Simulation summary

Compound & Symmetry & System & Functional & Result \\
\hline
SrHgAs & P-6m2 & - & HSE06 & electronic density of states near the Fermi level (within about 0.2 eV) 0.585 states/eV per atom; average electron speed at the Fermi level 5.466 10⁵ m/s \\
GeSc$_2$S$_2$Te$_2$ & No. 44 & -0.75% axial strain in the [010] direction & r2SCAN+rVV10 & elastic strain energy 0.644 meV/atom; applied uniaxial stress (σ > 0 for tension) -1.134 GPa \\
IrPt$_4$Al$_5$ & No. 123 & - & HSE06 & calculated energy gap 0.0 eV \\
Pb$_4$Zn$_4$Se$_7$Te & No. 156 & - & BLYP & V/N 33 Å³/atom \\